Simulation summary

Nb2CSe2 (space group R-3m) (started as R-3m) was studied in rVV10, where its DOS near E<sub>F</sub> (about ±0.2 eV) equals 0.236 states/eV per atom, its polycrystalline shear modulus in the Voigt-Reuss-Hill approximation equals 37.21 GPa, its modulus of elasticity (Hill average) equals 94.46 GPa, its relative energy vs. the P-3m1 polymorph equals 2.69 meV atom⁻¹ and its Poisson's ratio (Hill) equals 0.269.
Within PBEsol, Al<sub>5</sub>P<sub>4</sub>As (space group R-3m) is found to have a DOS near E<sub>F</sub> (about ±0.2 eV) of 0.310 states/eV per atom.